Calculated properties

Task: estimate the r²SCAN+SOC result for Sb_Ta⁰ in Ga1 Sb1 Ta6 (space group Pm-3) (32-atom supercell).
Answer: density of states within about 0.4 eV of the Fermi level 0.702 states/eV per atom

Q: What does DFT-r2SCAN give for Ti substituting for Ca (next to 6 Ge) in CaInGe (space group P63/mmc) (1 in 12)?
A: The density of states within about 0.4 eV of the Fermi level is 0.313 states/eV per atom.

Q: What does DFT-HSE06 give for Mg2In9Ga (space group P4/mmm)?
A: The density of states within about 0.4 eV of the Fermi level is 0.376 states/eV per atom.

Task: estimate the DFT-PBEsol result for V_Cs⁰ in Cs1 Pd1 Te1 (space group C2/m) (36-atom supercell).
Answer: density of states within about 0.4 eV of the Fermi level 0.507 states/eV per atom

Q: What does DFT-PBEsol give for Ni_Pt in Ca2 In1 Pt2 (space group C2/c) (25% Ni substitution)?
A: The density of states within about 0.4 eV of the Fermi level is 0.432 states/eV per atom.

Task: estimate the TM result for a neutral Ru vacancy in Mo3Ru (space group Pm-3n) (32-atom cell).
Answer: density of states within about 0.4 eV of the Fermi level 1.058 states/eV per atom

Task: estimate the mBEEF result for Co3 Cu3 Pt2 (space group C222) (remark: doubtful: the cell isn't fully relaxed).
Answer: density of states within about 0.4 eV of the Fermi level 0.636 states/eV per atom, spin polarisation near the Fermi level -54.33 % and largest spin moment on one atom 2.108 μB

Q: What does HSEsol give for S3 Sn2 Te1 (space group P1)?
A: The density of states within about 0.4 eV of the Fermi level is 0.111 states/eV per atom.

Task: estimate the DFT (LDA) result for Cd_Pd (site 1 of 4) in Ag2 Cr1 Pd9 (space group P4/mmm) (substituted fraction x = 1/18) (remark: not the ground state).
Answer: density of states within about 0.4 eV of the Fermi level 1.056 states/eV per atom, spin polarisation near the Fermi level 20.69 % and largest spin moment on one atom 2.681 μB

Task: estimate the DFT-r2SCAN result for S4 Sc6 Te1 (space group C2/m).
Answer: density of states within about 0.4 eV of the Fermi level 0.572 states/eV per atom, shear modulus (Hill average) 51.26 GPa, Young's modulus (Hill average) 128.9 GPa, Poisson's ratio (Hill average) 0.257, longitudinal speed of sound in a polycrystal 6.278 km/s and transverse speed of sound in a polycrystal 3.590 km/s

Q: What does DFT-PBEsol give for Al2 Cu2 Ga1 Ni1 Sc2 Zr1 (space group Amm2)?
A: The density of states within about 0.4 eV of the Fermi level is 0.571 states/eV per atom, the highest zone-centre vibration of the computed cell is 313.1 cm⁻¹ and the energy of mixing from Sc2ZrNiCu2Al3 and Sc2ZrNiCu2Ga3 in the Amm2 structure is -0.891 meV/atom.

Task: estimate the DFT-PBEsol result for Al1 C2 In1 V4 (space group P-6m2).
Answer: density of states within about 0.4 eV of the Fermi level 0.600 states/eV per atom